First-principles data

1. ordered Mg₀.₅Zn₀.₅Se₀.₈₇₅Te₀.₁₂₅ [No. 156]: PET-OMat-S (machine-learned potential) incompressibility 47 GPa
2. Hf₂Ta₃Bi₄ [No. 8]: PET-MAD-S 1.6 (machine-learned potential) incompressibility 73 GPa
3. Ni₂CuSb [No. 123]: PET-OMat-S (machine-learned potential) incompressibility 146 GPa
4. Y₂CoRu₂ [No. 71]: r²SCAN incompressibility 118 GPa
5. HgGeTe [No. 156]: LDA incompressibility 40 GPa
6. Co₃PtNi₄ [No. 8]: EAM (force field) incompressibility 186 GPa
7. RuSbP [Pmn21]: r²SCAN incompressibility 155 GPa
8. ordered LiTaSe₀.₅Te₁.₅ [No. 156], at 4 GPa: CHGNet 0.3.0 (machine-learned potential) incompressibility 72 GPa
9. MgV₃N [No. 221]: GGA-PBEsol incompressibility 191 GPa
10. ZrNi4S4 [I-42m]: r²SCAN incompressibility 108 GPa
11. ordered Rb₂Zr₀.₅Ti₀.₅Sb₂ [No. 23]: PET-OMat-S (machine-learned potential) incompressibility 16 GPa
12. AuNiS₂ [No. 194]: PET-OMat-S (machine-learned potential) incompressibility 86 GPa